First-principles data

Calculations on tricarbonyl(1,3-cyclohexadiene)ruthenium adsorbed on a full inhibitor layer of aniline (bound by aniline → C6H6N* + ½ H2; 1.9 per nm²) on bare Ru(0001) (1.57 nm² cell) with transition-state theory on optB88-vdW//r2SCAN+rVV10 (remark: not checked against measurements; with estimated vibrations) yield an Arrhenius activation energy of molecular desorption at 250 °C of 0.85 eV, a 150 °C rate constant for desorption as the intact molecule, as log10(k/s⁻¹) of 7.9, a 250 °C rate constant for desorption as the intact molecule, as log10(k/s⁻¹) of 9.9 and a 350 °C rate constant for desorption as the intact molecule, as log10(k/s⁻¹) of 11.2.
Calculations on MoO2Cl2 adsorbed on a full inhibitor layer of methanesulfonic acid (bound by MeSO3H + OH* → CH3SO3* + H2O; 3.6 per nm²) on a-Al2O3 with an OH site density of 7.2 sites/nm² (1.11 nm² periodic slab model) with transition-state theory on optB88-vdW//r2SCAN+rVV10 (remark: not checked against measurements; one patch of a glass that a learned potential made; the slab has a lower form; with estimated vibrations) yield an Arrhenius activation energy of molecular desorption at 400 °C of 0.79 eV, a 250 °C rate constant for desorption as the intact molecule, as log10(k/s⁻¹) of 9.7, a 400 °C rate constant for desorption as the intact molecule, as log10(k/s⁻¹) of 11.4 and a 550 °C rate constant for desorption as the intact molecule, as log10(k/s⁻¹) of 12.5.
Calculations on Mo(CO)6 adsorbed on a-HfO2 with an OH site density of 6.7 sites/nm² (1.19 nm² periodic slab model) with transition-state theory on r2SCAN+rVV10 (remark: not checked against measurements; one patch of a glass that a learned potential made) yield an Arrhenius activation energy of molecular desorption at 250 °C of 0.64 eV, a log10 of the attempt frequency for molecular desorption in s⁻¹ at 250 °C of 16.9, a 150 °C rate constant for desorption as the intact molecule, as log10(k/s⁻¹) of 9.3, a 250 °C rate constant for desorption as the intact molecule, as log10(k/s⁻¹) of 10.7, a 350 °C rate constant for desorption as the intact molecule, as log10(k/s⁻¹) of 11.7 and a 450 °C rate constant for desorption as the intact molecule, as log10(k/s⁻¹) of 12.4.
Calculations on bis(cyclopentadienyl)dimethylhafnium adsorbed on a full inhibitor layer of trimethoxy(propyl)silane (bound by Si(nPr)(OMe)3 + H* → SiC5H13O2* + CH4O; 2.8 per nm²), less one molecule per cell, on a-SiO2 with an OH site density of 4.1 sites/nm² (1.45 nm² periodic slab model) with transition-state theory on HSE06-D3(BJ)//r2SCAN+rVV10 (remark: not checked against measurements; one patch of a glass that a learned potential made; the slab has a lower form; with estimated vibrations) yield an Arrhenius activation energy of molecular desorption at 250 °C of 0.72 eV, a 150 °C rate constant for desorption as the intact molecule, as log10(k/s⁻¹) of 9.1, a 250 °C rate constant for desorption as the intact molecule, as log10(k/s⁻¹) of 10.8 and a 350 °C rate constant for desorption as the intact molecule, as log10(k/s⁻¹) of 11.9.